First-principles data

Formula, Symmetry, Case, Functional, Result
MgYAu₂, No. 225, "cadmium at the magnesium position, substitution level 1/8", r²SCAN, unit-cell edge length a 6.899 Å; mean distance between the dopant and its 8 nearest neighbours 3.055 Å; volume change per atom 0.163 %
CsMnVCl₆, No. 149, -, r²SCAN, unit-cell edge length a 6.398 Å; lattice parameter c 7.865 Å